- PtZnSn2 in P-3m1, (10-10) facet, film 7.6 angstroms in thickness: GGA-PBE surface energy per unit area 0.66 J/m²